rutile titanium dioxide, Tc_Ti defect, charge -2, spin 3/2, about Cs symmetry, nucleus: Tc with 6 O at 1.97 to 2.06 Å, part of the defect and with the most spin / HSE (remark: transition-metal guests' couplings missed their lab check; this charge is never the stable one; the orbital term is left out, and may be large) / ⁹⁹Tc hyperfine A-tensor eigenvalue with the smallest absolute value -163 MHz / intermediate-magnitude principal value of the ⁹⁹Tc hyperfine tensor -282 MHz / principal value of A(⁹⁹Tc) largest in magnitude -288 MHz / core-polarisation contribution to the ⁹⁹Tc Fermi contact term -54.1 MHz